Simulation summary

When LaNi3PtIn6 [Amm2] is calculated with SevenNet-0 (machine-learned potential), the volume is 20 Å³ per atom.
When C6H6Cl6FeO9Ru2 [P-1] (at 0.5 GPa) is calculated with optB88-vdW, the magnetic moment is 0.1 μB per atom.
We ran BEEF-vdW on Hf3GeC2 [P63/mmc] and found that its formation energy is -0.9 eV per atom.
We ran HSE06+D3 on C2P2O6S2 [C2/c] (under 6 GPa) and found that its volume is 13 Å³ per atom.